H at an interstitial site in low-density amorphous InGaZnO₄, ρ = 5.53 g cm⁻³, mean over samples, Fermi level at the conduction band minimum, against ½H₂ by HSE06 (remark: a learned potential made the glass; the activation energy is too high, to judge by measurements) -> lowest formation energy plus long-range migration barrier (charge +1) 0.39 eV
an O vacancy in amorphous In2O3, 180-atom sample no. 2, Fermi level at the conduction band minimum, against ½O2 by DD-PBE0 (remark: a learned potential made the glass; not checked against measurements; corrected for the glass's own relaxation) -> lowest formation energy plus long-range migration barrier (charge +2) 2.58 eV
hydrogen interstitial (H_i) in a-In-Ga-Zn-O with In:Ga:Zn = 3:1:2, sample #1 (168 atoms), Fermi level at the CBM, relative to ½H₂ by HISS (remark: a learned potential made the glass; the activation energy is too high, to judge by measurements) -> lowest formation energy plus long-range migration barrier (charge +1) 0.14 eV
H interstitial in an amorphous Ga-Zn mixed oxide (Ga:Zn = 1:2 by moles of metal), sample #2 (156 atoms), Fermi level at the CBM, relative to ½H₂ by HSE06 (relaxed in HSE06) (remark: a learned potential made the glass; the activation energy is too high, to judge by measurements) -> lowest formation energy plus long-range migration barrier (charge +1) 0.56 eV
O-vacancy defect in an a-In-Ga-O film composition of In:Ga = 1:2 (atomic), sample #5 (180 atoms), Fermi level at the CBM, relative to ½O₂ by DD-PBE0 (remark: a learned potential made the glass; not checked against measurements; the highest saddle's energy is only estimated) -> lowest formation energy plus long-range migration barrier (charge +2) 4.53 eV
interstitial H in amorphous Ga-Zn oxide (Ga:Zn = 5:1), 174-atom sample no. 3, Fermi level at the conduction band minimum, against ½H2 by HSE06 (remark: a learned potential made the glass; the activation energy is too high, to judge by measurements) -> lowest formation energy plus long-range migration barrier (charge +1) 1.14 eV
hydrogen interstitial (H_i) in a-In-Ga-Zn-O with In:Ga:Zn = 1:2:1, sample #1 (171 atoms), Fermi level at the CBM, relative to ½H₂ by DD-PBE0 (remark: a learned potential made the glass; the activation energy is too high, to judge by measurements) -> lowest formation energy plus long-range migration barrier (charge +1) 0.94 eV
interstitial H in amorphous In-Ga-Zn oxide (In:Ga:Zn = 5:1:6), 162-atom sample no. 4, Fermi level at the conduction band minimum, against ½H2 by DD-PBE0 (remark: a learned potential made the glass; the activation energy is too high, to judge by measurements) -> lowest formation energy plus long-range migration barrier (charge +1) 0.40 eV